KAg3Se2 in C2/m was studied in r2SCAN, where its hole mass (along b) equals 0.29 m_e, its hole mass (at 2° from the normal to the ab plane) equals 2.5 m_e and its hole mass (at 2° from a) equals 6.6 m_e.
Y3Ni2Ge3 in Cmcm was studied in r2SCAN, where its colour CIELAB (L*) equals 73, its colour CIELAB (a*) equals -1, its colour CIELAB (b*) equals 3 and its colour CIELAB (C*) equals 3.
LaMg₂Ga in Cmcm, No. 63 was studied in r2SCAN, where its width of hyperbolic range equals 0.00 eV and its mean interband ε2 from 800 to 2500 nm equals 37.
Within r2SCAN+U, Ni₃Co₃Te₂O₁₆ in Cm, No. 8 is found to have a density of 5.82 g/cm³.
ZrIr₃ in P6₃/mmc, No. 194 was studied in r2SCAN, where its states at the Fermi level per eV per atom of its element (Zr 4d) equals 0.65 and its states at the Fermi level per eV per atom of its element (Ir 5d) equals 0.46.
Within r2SCAN, K₃AcU₂O₉ in P3̄m1, No. 164 is found to have a hole mass (in the ab plane) of 1.1 m_e and a hole mass (along c) of 0.97 m_e.
Cu₂ZrSe₂S in C2/m, No. 12 was studied in r2SCAN with spin–orbit coupling, where its valence spin splitting equals 0.00 meV, its valence spin splitting coefficient α equals 0.00 eV Å, its conduction spin splitting equals 0.00 meV and its conduction spin splitting coefficient α equals 0.00 eV Å.
NiCr3O6 in R3 was studied in r2SCAN+U, where its electron density of states mass equals 5.9 m_e, its effective density of conduction states at 300 K equals 3.6e+20 per cm³, its distance to the next conduction band of its spin equals 2.46 eV, its hole mass equals 16 m_e, its hole density of states mass equals 24 m_e and its effective density of valence states at 300 K equals 3e+21 per cm³.
VB3 in Amm2 was studied in r2SCAN, where its nearest neighbours (B–B) equals 1.71 Å and its nearest neighbours (V–B) equals 2.26 Å.
BaSrPtGe in R3m, No. 160 was studied in r2SCAN+rVV10, where its resistivity times mean free path along worst axis equals 289 ×10⁻¹⁶ Ω m².
AuAlS2 in Ibam was studied in r2SCAN+rVV10, where its formation energy equals -0.80 eV/atom.
Ni₆GeSb in P4/mmm, No. 123 was studied in r2SCAN, where its field gradient Vzz (Ge) equals -1.26 ×10²¹ V/m², its field gradient's asymmetry (Ge) equals 0.00, its quadrupole coupling size (Ge) equals 5.95 MHz, its highest NQR line (Ge) equals 0.992 MHz, its field gradient Vzz (Sb) equals 3.13 ×10²¹ V/m² and its field gradient's asymmetry (Sb) equals 0.00.